Calculated properties

Q: What does OFR2 give for Mg3Zn2S4Te (P1) (remark: doubtful: it includes the strain energy of another functional's geometry)?
A: The energy of mixing ΔE_mix (reference states: Zn5S4Te and Mg5S4Te, both in space group I-4) is 18.75 meV per atom.